First-principles data

Task: estimate the r²SCAN result for ordered Mg₀.₅Hg₀.₅Te in R3m, #160.
Answer: density 5.77 g/cm^3, decomposition energy (negative if stable) 11 meV per atom and E_coh per atom 2.30 eV/atom

Task: estimate the r²SCAN result for PdSbO4 in P21/c (no spin).
Answer: density 6.94 g/cm^3, E_coh per atom 4.03 eV/atom and electronic DOS g(E_F) 0.45 per eV per atom

Q: What does r²SCAN give for CaO₉Zr₄ in C2/m, #12?
A: The density is 5.24 g/cm^3, the decomposition energy (negative if stable) is 102 meV per atom and the E_coh per atom is 7.19 eV/atom.

Measurements on FeAl (Pm-3m) find a density of 5.6 g/cm³.
Task: estimate the r²SCAN result for FeAl in P4/mmm.
Answer: density 5.46 g/cm^3, E_coh per atom 4.33 eV/atom and electronic DOS g(E_F) 0.50 per eV per atom

Q: What does r²SCAN give for NaSr₅Tl₆ in Immm, #71?
A: The density is 7.20 g/cm^3, the decomposition energy (negative if stable) is 12 meV per atom, the E_coh per atom is 2.33 eV/atom and the electronic DOS g(E_F) is 0.50 per eV per atom.

Q: What does r²SCAN give for O₁₂W₂Y₅ in C2/m, #12?
A: The density is 6.64 g/cm^3, the decomposition energy (negative if stable) is 15 meV per atom and the E_coh per atom is 7.09 eV/atom.

Experimentally, Ti3O5 (C2/m) has a density of 4.24 g/cm³ (monoclinic, X-ray density).
Task: estimate the r²SCAN result for trititanium pentoxide in C2/m, #12.
Answer: density 4.28 g/cm^3 and electronic DOS g(E_F) 0.253 per eV per atom

Task: estimate the r²SCAN result for CoN₂Ti₄ in Cmcm, #63.
Answer: density 5.65 g/cm^3, decomposition energy (negative if stable) 21 meV per atom, E_coh per atom 6.01 eV/atom and electronic DOS g(E_F) 0.42 per eV per atom

Task: estimate the r2SCAN+rVV10 result for MgNaSb in P4/nmm, #129.
Answer: density 3.46 g/cm^3, decomposition energy (negative if stable) -122 meV per atom and E_coh per atom 2.56 eV/atom

Task: estimate the r²SCAN result for CaGe₂Mn₂ in I4/mmm, #139.
Answer: density 5.19 g/cm^3, decomposition energy (negative if stable) -75 meV per atom, E_coh per atom 3.78 eV/atom and electronic DOS g(E_F) 0.25 per eV per atom

Task: estimate the r²SCAN result for pyrochlore scandium pyrogermanate.
Answer: density 5.20 g/cm^3, decomposition energy (negative if stable) -8 meV per atom and E_coh per atom 6.02 eV/atom

Task: estimate the rev-vdW-DF2 result for Hf₃Te₂ in I4/mmm, #139.
Answer: density 10.72 g/cm^3, decomposition energy (negative if stable) -14 meV per atom and electronic DOS g(E_F) 0.48 per eV per atom

Task: estimate the r²SCAN result for LaAu3Sn2 in Immm.
Answer: density 11.38 g/cm^3, decomposition energy (negative if stable) 39 meV per atom, E_coh per atom 3.99 eV/atom and electronic DOS g(E_F) 0.33 per eV per atom

Q: What does r²SCAN give for BaCuLaSe₃ in Pnma, #62?
A: The density is 5.67 g/cm^3, the decomposition energy (negative if stable) is -50 meV per atom and the E_coh per atom is 4.79 eV/atom.

Q: What does r²SCAN give for BiKO₂ in C2/c, #15?
A: The density is 6.09 g/cm^3, the decomposition energy (negative if stable) is -42 meV per atom and the E_coh per atom is 3.68 eV/atom.

Task: estimate the GGA-PBEsol result for BaLa₂Ru in Pmmn, #59.
Answer: density 5.98 g/cm^3, decomposition energy (negative if stable) 40 meV per atom and electronic DOS g(E_F) 0.63 per eV per atom

Q: What does r²SCAN give for Al₆O₁₂SSr₄ in I-43m, #217?
A: The density is 3.07 g/cm^3, the decomposition energy (negative if stable) is 8 meV per atom and the E_coh per atom is 6.10 eV/atom.

Task: estimate the r²SCAN result for SrSiN2 in P21/c.
Answer: density 4.33 g/cm^3, decomposition energy (negative if stable) -89 meV per atom and E_coh per atom 5.39 eV/atom

Task: estimate the r2SCAN+rVV10 result for BaPt2P3 in P21/c.
Answer: density 7.67 g/cm^3, decomposition energy (negative if stable) 12 meV per atom and E_coh per atom 5.20 eV/atom

Measurements on BaF10Zr2 (β) find a density of 4.35 g/cm³.
Q: What does r²SCAN give for BaF₁₀Zr₂ in C2/c, #15?
A: The density is 4.24 g/cm^3, the decomposition energy (negative if stable) is 14 meV per atom and the E_coh per atom is 5.82 eV/atom.

Task: estimate the r2SCAN+rVV10 result for BiTi₂ in I4/mmm, #139.
Answer: density 8.26 g/cm^3, decomposition energy (negative if stable) 21 meV per atom, E_coh per atom 4.37 eV/atom and electronic DOS g(E_F) 0.48 per eV per atom

Q: What does GGA-PBEsol give for BaMg4Ge2 in Cmmm?
A: The density is 3.78 g/cm^3, the decomposition energy (negative if stable) is 29 meV per atom and the electronic DOS g(E_F) is 0.32 per eV per atom.

Q: What does r2SCAN+rVV10 give for FeHfP in Pnma, #62 (NM calculation)?
A: The density is 11.03 g/cm^3, the E_coh per atom is 6.01 eV/atom and the electronic DOS g(E_F) is 0.718 per eV per atom.

Q: What does r2SCAN+rVV10 give for AgMo₂O₈Sb in C2/m, #12?
A: The density is 5.85 g/cm^3, the decomposition energy (negative if stable) is 58 meV per atom and the E_coh per atom is 5.13 eV/atom.

Q: What does r²SCAN give for Mg₂Rh₃Si in P4₁32, #213?
A: The density is 7.01 g/cm^3, the decomposition energy (negative if stable) is 187 meV per atom, the E_coh per atom is 4.64 eV/atom and the electronic DOS g(E_F) is 0.59 per eV per atom.

Task: estimate the r2SCAN+rVV10 result for Re₂Rh in Cmcm, #63.
Answer: density 18.58 g/cm^3, decomposition energy (negative if stable) 29 meV per atom, E_coh per atom 7.43 eV/atom and electronic DOS g(E_F) 0.66 per eV per atom

Q: What does r2SCAN+rVV10 give for MgHgSe2 in P-4m2?
A: The density is 5.79 g/cm^3, the decomposition energy (negative if stable) is 37 meV per atom and the E_coh per atom is 2.82 eV/atom.

Task: estimate the r2SCAN+rVV10 result for Ag₂PdPt₃S₈ in P2/m, #10.
Answer: density 7.20 g/cm^3, decomposition energy (negative if stable) -5 meV per atom and E_coh per atom 4.20 eV/atom

Task: estimate the r2SCAN+rVV10 result for InSb₂Se₃ in C2/m, #12.
Answer: density 5.78 g/cm^3, decomposition energy (negative if stable) 149 meV per atom, E_coh per atom 2.98 eV/atom and electronic DOS g(E_F) 0.13 per eV per atom

Task: estimate the r2SCAN+rVV10 result for Al₂As₃K₃ in P2₁/m, #11.
Answer: density 3.02 g/cm^3, decomposition energy (negative if stable) -69 meV per atom and E_coh per atom 3.15 eV/atom

Q: What does r2SCANh give for Cu₁₆O₂₄Sr₇Zn in Cm, #8?
A: The density is 5.56 g/cm^3 and the decomposition energy (negative if stable) is 46 meV per atom.

Task: estimate the r²SCAN result for La₄O₁₈RhSi₅ in P1, #1.
Answer: density 4.56 g/cm^3, decomposition energy (negative if stable) 141 meV per atom and E_coh per atom 6.44 eV/atom